Calculations on monoclinic AuCuO (space group P2$_{1}$/m) (-0.5% isotropic strain within the (100) plane) with r2SCAN meta-GGA yield a volume per atom of 15.1 Å^3/atom.